First-principles data

* Pd1 Rh2 (space group P-3m1, No. 164): DFT (LDA) density of states within about 0.4 eV of the Fermi level 1.605 states/eV per atom
* Au4 Cu3 In1 Sn4 (space group C2/m, No. 12), (100) surface plane, 6.6 Å thick film: DFT (r2SCAN) mean distance to the nearest neighbour 2.741 Å, distance between the film's outermost nuclei 4.105 Å, shortest distance between two atoms 2.657 Å
* Ge1 Ni1 O3 (space group R-3, No. 148), (0001) surface plane, 4.5 Å thick film: hybrid DFT (HSE06) largest spin moment on one atom 1.663 μB
* Al4GaP2As3 (space group Cm): PET-OMAD-S+D3(BJ) (machine-learned potential) volume 21.2 Å³/atom
* Co1 Fe5 Mn2 (space group I4mm, No. 107), (100) surface plane, 5.9 Å thick film: DFT-PBEsol density of states within about 0.2 eV of the Fermi level 1.390 states/eV per atom, spin polarisation near the Fermi level 16.09 %, largest spin moment on one atom 2.565 μB
* Ge4 La2 Pd3 Ti1 (space group C222, No. 21): hybrid DFT (HSE06) density of states within about 0.4 eV of the Fermi level 0.357 states/eV per atom
* WMn2Si (space group P4/mmm), Al substituting for Si, 1 in 8: DFT (r2SCAN) lattice constant a 4.036 Å, lattice constant c 2.951 Å, mean distance from the doped site to its 8 nearest neighbours 2.533 Å, change in volume per atom 0.607 %
* Ac1 Cs2 Te4 Y1 (space group Imm2, No. 44): DFT (r2SCAN) volume 43.2 Å³/atom
* As1 Cs1 Zn1 (space group P-6m2, No. 187): DFT-PBEsol elastic constant C13 8.43 GPa, elastic constant C33 52.70 GPa, elastic constant C44 13.64 GPa, Poisson's ratio (Hill average) 0.232, longitudinal speed of sound in a polycrystal 3.493 km/s, transverse speed of sound in a polycrystal 2.062 km/s
* Mg2ScPd3 (space group P4/mmm), neutral Pd vacancy (next to 4 Mg, 6 Pd and 4 Sc), 24-atom cell, from the pure elements: PET-OMat-S (machine-learned potential) defect formation energy 2.01 eV
* La1 P1 Se1 (space group Pnma, No. 62), V_{P}^× center, 24-atom cell, chemical potentials of the pure elements: DFT-PBEsol defect formation energy 1.37 eV
* ZrCu5Al7 (space group C2), neutral Al-on-Cu antisite (next to 6 Al and 4 Cu), 26-atom cell, from the pure elements: rMS-RPBEl (remark: doubtful: it includes the strain energy of another functional's geometry) defect formation energy 0.78 eV
* Fe4 Sc1 V1 (space group F-43m, No. 216), Ta_{Sc} center, 1 out of 4: mBEEF (remark: doubtful: it includes the strain energy of another functional's geometry) substitution energy 0.65 eV
* Cl2 Cs2 F4 Pt1 (space group I4/mmm, No. 139), (100) surface plane, 13.9 Å thick film: DFT (LDA) ionization energy 6.74 eV
* InGa3P3Sb (space group P3m1), Mg substituting for Ga (next to 1 P and 3 Sb), 1 in 12: DFT (LDA) calculated gap between filled and empty levels 0.000 eV
* Cr1 Ir3 (space group Pm-3m, No. 221), Nb_{Cr} center, 1 out of 8: DFT-PBEsol density of states within about 0.4 eV of the Fermi level 0.749 states/eV per atom, spin polarisation near the Fermi level 35.54 %, largest spin moment on one atom 1.754 μB
* Hf1 Nb1 Zn2 (space group P4/mmm, No. 123), Ta_{Hf} center, 1 out of 8: DFT-PBEsol density of states within about 0.4 eV of the Fermi level 0.625 states/eV per atom
* Ir2 Mg1 Sn2 (space group P2/c, No. 13): r2SCAN+SOC density of states within about 0.4 eV of the Fermi level 0.380 states/eV per atom
* Co3Ni2Al5, (101) film, about 11 Å thick ({510} on the underlying cubic axes), with Cu for the outermost Al: DFT (r2SCAN) (remark: doubtful) work function 4.32 eV
* Ge1 Hf2 Nb1 (space group P4/mmm, No. 123), (110) surface plane, 7.4 Å thick film: vdW-DF3-opt2 work function 4.56 eV
* YCoSi (space group P4/nmm), (100) surface, 3.9 Å film: r2SCAN+rVV10 surface energy 1.97 J/m2
* ordered Hf0.75Ti0.25Se2 (space group R-3m, No. 166), ultrathin sheet, 2L: r2SCAN+D3(BJ) electron affinity 5.31 eV
* Al3 Co1 Mo2 Ti6 (space group Cmmm, No. 65): optPBE-vdW (remark: doubtful: it includes the strain energy of another functional's geometry) energy of formation -0.35 eV/atom
* magnetite (Fe3O4), Si_{O} center, Si doping level: 12.5%: optB88-vdW density of states within about 0.4 eV of the Fermi level 0.864 states/eV per atom, spin polarisation near the Fermi level -70.10 %, net spin moment of the cell 17.5 μB, largest spin moment on one atom 3.776 μB